Calculated properties

Within DFT-r2SCAN, Ga-doped diamond (Fd-3m) with [Ga] = 5.5×10²¹ cm⁻³ (3.12 at.% on C sites) (periodic dopants in charge state q = 0, undoped lattice parameters from r2SCAN, w/o SOC) (remark: not checked against measurements; its carriers are neither clearly free nor bound; the valence band edge is ill-defined) is found to have a mean energy of the Ga p level in the valence band above the valence band edge of -0.49 eV, a bottom of the Ga p level in the valence band (above the valence band edge) of -0.76 eV, an upper bound of the Ga p resonance in the valence band relative to the VBM of -0.13 eV, a filling fraction of the Ga p level lying in the VB of 100 % and a share on Ga of the Ga p level in the valence band of 28 %.